According to r²SCAN, Bi4Ca2MgZn (space group No. 119) has a lattice constant a of 4.499 Å and a lattice constant c of 22.77 Å.
According to HSE, N substituting for O (5-fold site) in RbLiCrO4 (space group P63) (1 in 24) has a calculated widest gap near the Fermi level of 1.879 eV, a calculated gap between filled and empty levels of 1.232 eV, a net spin moment of the cell of 1 μB and a largest spin moment on one atom of 0.579 μB.
According to r²SCAN, CN4Y5 (space group No. 166) has a density of states within about 0.2 eV of the Fermi level of 0.217 states/eV per atom, a shear modulus (Hill average) of 109.2 GPa, a Young's modulus (Hill average) of 266.9 GPa, an elastic constant C11 of 300.7 GPa, an elastic constant C12 of 96.39 GPa and an elastic constant C13 of 81.93 GPa.
At the r²SCAN level, a neutral Ge vacancy (site 2 of 3) in FeGe3 (space group No. 2) (Fe-rich limit, 32-atom supercell) (remark: doubtful) shows a formation energy of 0.69 eV.
At the HISS level, the (110) surface plane of C2HfN3Ti4 (space group No. 107) (8.6 Å thick film) shows a work function of 2.86 eV.
According to SOGGA11, a neutral Fe-on-Ni antisite in MoFeRhNi (space group I-4m2) (36-atom cell) has a density of states within about 0.4 eV of the Fermi level of 0.962 states/eV per atom, a spin polarisation near the Fermi level of -16.67 %, a net spin moment of the cell of 21.28 μB and a largest spin moment on one atom of 2.173 μB.
At the r²SCAN level, the (001) surface of GdNi4As2 (space group P42/mnm) (9.3 Å film) shows a surface energy of 1.62 J/m².
At the r²SCAN level, a neutral La self-interstitial in AlCrLa3S7 (space group No. 173) (24 atoms per supercell) shows a calculated gap between filled and empty levels of 0.182 eV.
According to r2SCAN+D3(BJ)-ATM, Al3As4S16Sc (space group No. 82) has a static dielectric constant of 7.9.
According to DD-r2SCANH+SOC, In4SSe2Te (space group No. 6) has a calculated widest gap near the Fermi level of 1.251 eV and a calculated gap between filled and empty levels of 1.251 eV.
At the r²SCAN level, a neutral N vacancy (site 1 of 4) in GaAl2N2As (space group P3m1) (48-atom cell) shows a mean outward shift of the defect site's first shell of neighbours of -0.193 Å and a largest shift of a host atom of 1.012 Å.
At the r²SCAN level, Sr substituting for Y in CaY2O4 (space group Cmcm) (1 in 8) shows a net spin moment of the cell of 1 μB and a largest spin moment on one atom of 0.489 μB.